Q: What does PET-OMat-S (machine-learned potential) give for a neutral Au-on-Pd antisite (site 3 of 3) in Pd5Au in C2/m (36-atom cell, Au-rich)?
A: The E_form is -0.22 eV.

Q: What does PET-OMAD-S (machine-learned potential) give for a neutral Sn-on-Ag antisite in LaAg4Sn in F-43m (24-atom cell, from the pure elements)?
A: The E_form is 0.30 eV.

Task: estimate the MACE-MPA-0 (machine-learned potential) result for V_{Ni}^0 in RuNi2Al3 in No. 164 (pure-element reservoirs, 36-atom supercell).
Answer: E_form 1.27 eV

Q: What does SevenNet-l3i5 (machine-learned potential) give for V_{C}^0 (next to 3 Hf and 3 Zr) in Hf2ZrC3 in No. 12 (pure-element reservoirs, 24-atom supercell)?
A: The E_form is 1.34 eV.

Q: What does r2SCAN+SOC give for V_{Al}^0 in LaAl2Si2 in No. 139 (pure-element reservoirs, 45-atom supercell) (remark: doubtful)?
A: The E_form is -0.14 eV.

Q: What does HSE06 give for a neutral Sc-on-Zn antisite (site 1 of 3) in Sc4IrZn3 in P4/mmm (32-atom cell, from the pure elements) (remark: doubtful: it includes the strain energy of another functional's geometry)?
A: The E_form is 1.97 eV.

Task: estimate the PET-OMat-S (machine-learned potential) result for Pd_{Zn}^0 (14-fold site) in Pd4Zn2GaSn in No. 123 (pure-element reservoirs, 32-atom supercell).
Answer: E_form -0.30 eV

Task: estimate the BLYP result for V_{O}^0 (site 2 of 4) in ScCu4Ga3O8 in No. 10 (pure-element reservoirs, 32-atom supercell) (remark: doubtful: it includes the strain energy of another functional's geometry).
Answer: E_form 4.24 eV